{"compound": "3C-CSi", "method": "TPSS", "remark": "doubtful: it includes the strain energy of another functional's geometry", "E − E(R3m) [meV atom⁻¹]": -0.26}